DFT results

According to r2SCAN, MgN2 in I4/mmm has an electronic density of states near the Fermi level (within about 0.2 eV) of 0.486 states/eV per atom and a mean Fermi speed of 4.457 10⁵ m/s.
According to PET-OMat-S (machine-learned potential), RuCuBC in Amm2 (remark: without LO-TO splitting) has a top zone-centre optical mode of 835 cm^-1.
At the r2SCAN level, GdCu5 in P6/mmm (biaxially strained by +2% in the (0001) plane) (remark: doubtful) shows an electronic DOS g(E_F) of 0.783 states/eV per atom, a spin polarization ratio near the Fermi energy of -39.55 % and an average in-plane stress (σ_xx + σ_yy)/2 (tensile > 0) of 2.167 GPa.
According to r2SCAN+D4, In3GaSb4 in R3m has a theoretical band gap of 0.00 eV.